Simulation summary

| compound | space group | case | method | remark | defect formation energy [eV] |
|---|---|---|---|---|---|
| BaZnOS | Pca21 | neutral V_{Ba} defect, pure-element reservoirs, 32-atom supercell | HSE06 | doubtful: it includes the strain energy of another functional's geometry | 7.74 |